Computed values

amorphous In-Ga mixed oxide with a molar In-to-Ga ratio of 1:5, Ga atom (neighbours O at 1.85, 1.85 and 1.87 Å; H at 1.54 Å; nearest metal Ga at 3.04 Å; 1.54 Å from the defect) at an O vacancy holding one H (charge -1; as H on metal; the missing O was bonded to 1 In and 2 Ga; nearest metals Ga at 1.6 Å, Ga at 2.0 Å, In at 2.2 Å, Ga at 3.3 Å and Ga at 3.3 Å)
functional: r2SCAN
remark: not checked against measurements; a learned potential made the glass; metals trap two of the electrons, and in HSE06 such forms are almost never as stable as charge +1; without the cell's charged background, about 0.2 eV higher per unit of positive charge; with the core hole its sign may differ
initial-state chemical shift of the Ga 1s binding energy from its mean in the defect-free film: -0.39 eV
initial-state gallium 1s core-electron binding energy minus that of the same atom without the defect: -0.16 eV

β-Ga2O3 (C2/m) with Ta on 8.33% of the Ga sites (3.2×10²¹ cm⁻³), periodic array of neutral dopants, site beside 6 O, at the undoped r2SCAN lattice, site symmetry m, no spin-orbit coupling
functional: LAK on r²SCAN geometries
remark: not checked against measurements; dopant states pin the Fermi level, so the carrier count is an estimate
band velocity relative to the undoped band's (corrected for the array's band folding, conduction band, at the level that 0.5 electrons per dopant would reach): 0.95
spectral weight kept by the unfolded band (conduction band, at the level that 0.5 electrons per dopant would reach): 89 %
share of the band on Ta (conduction band, at the level that 0.5 electrons per dopant would reach): 6.2 %
share of the band on the replaced atom before doping (conduction band, at the level that 0.5 electrons per dopant would reach): 4.2 %

one Au adatom at the triangular-microfaceted B step of the Ag(111) surface
functional: RPBE
remark: the same calculation in r2SCAN+rVV10 missed its lab check on barriers
hopping activation energy on the upper side of the step, on the terrace: 0.078 eV
diffusion barrier for hopping along the lower step edge: 0.315 eV
interlayer hopping barrier E_a, upper step edge → lower terrace: 0.263 eV
ESB for a descending hop (descent transition state relative to terrace transition state): 0.099 eV
activation energy for step descent via the exchange mechanism, starting at the upper edge: 0.182 eV
Ehrlich-Schwoebel (ES) barrier, exchange mechanism, as descent saddle minus terrace saddle: 0.019 eV

N on O's site in amorphous Ga-Zn oxide (Ga:Zn = 2:1), at an O site originally bonded to Ga at 1.82 Å, Ga at 1.95 Å, Zn at 1.98 Å
functional: DD-PBE0
remark: a learned potential made the glass; not checked against measurements, and a related check on crystals missed; a single hole may be bound too weakly; one site in one model
effective correlation energy U: 0.27 eV

the transition state of the gas-phase ligand exchange WBr5 + SiH(CH3)3 → WHBr4 + SiBr(CH3)3, doublet path
functional: ωB97X-D3(BJ)
absolute value of the imaginary frequency: 132 1/cm
r(W–Si) for the extra bond linking the two reactants: 3.30 Å
Mayer bond order for the additional inter-reactant W-Si bond: 0.14
Hirshfeld charge of the first reactant fragment: -0.13 e
sum of atomic spin populations over the first reactant: 1.00

HfO₂ (polar orthorhombic Pca2₁) doped with Lu on 6.25% of the cation sublattice and charge-balanced by vacancies on 1.56% of O sites, single-domain (111) epitaxial film at +2% in-plane biaxial strain, single Hf₃₀Lu₂O₆₃ SQS, 1 ∥ long axis, 3 ∥ polarization defined relative to the fluorite phase
functional: LDA
remark: not checked against measurements
elastic constant C44: 82 GPa
elastic constant C55: 71 GPa
elastic constant C66: 111 GPa

the reaction Al(CH3)3* + ZrI4* → Al(CH3)3I* + ZrI3* on Al-terminated D023-ZrAl3(110)
functional: harmonic transition-state theory on RPBE//rev-vdW-DF2
remark: an adsorbate has partly split; close to its periodic image, so may depend on the cell's size; the path's real top is probably higher; only an estimate, as no saddle converged
log10 of the reverse reaction rate per site in s⁻¹ at unit coverages and 300 °C: -6.1

cubic GaAs, N-Se pair (N_{As}–Se_{As}), in the q = +1 charge state
functional: r2SCAN
remark: such values missed their lab check; one k-point can split like atoms by about 0.3 eV
mean initial-state As 3d binding energy shift of 2 atoms at 3.4 Å from the defect centre, relative to the pristine crystal: 0.27 eV
initial-state ΔBE(As 3d) vs. defect-free crystal (single atom at r = 4.4 Å from defect center): 0.18 eV
mean initial-state As 3d binding energy shift of 4 atoms at 5.2 Å from the defect centre, relative to the pristine crystal: 0.16 eV

elementary step SiClCH₃* → CH₃* + SiCl* over Si/Ti-terminated C54-TiSi₂(131) with lattice axes ordered a < b < c
functional: RPBE//rev-vdW-DF2
remark: not checked against measurements
Δ_rE for separately adsorbed species: 0.10 eV

single Ag adatom at an A step (with a square microfacet) of Rh(111)
functional: r²SCAN+rVV10
remark: this method missed its lab check on metal adatoms; the slab's magnetism may be an artefact
adsorption energy at the step foot, relative to the free atom (negative = bound): -3.544 eV

gaseous BiBr3, name: bismuth tribromide
functional: G0W0@ωB97X-D3(BJ)//ωB97X-D3(BJ)
remark: not checked against measurements
E_B of occupied level 8 (numbered from the HOMO, degenerate levels grouped): 24.8 eV

C vacancy with added 2 H near the interface of nitrided SiO2 on the polar faces of 4H-SiC, 3.8 Å into 4H-SiC from interface 1, Si face (0001) of 4H-SiC against nitrided SiO₂
functional: r2SCAN
remark: one site in one model; the same calculation in HSE06 missed its lab check
E_t − E_v (+2/+1), 4H-SiC: 1.05 eV
E_t − E_v (+1/0), 4H-SiC: 1.29 eV
E_t − E_v (0/-2), 4H-SiC: 2.55 eV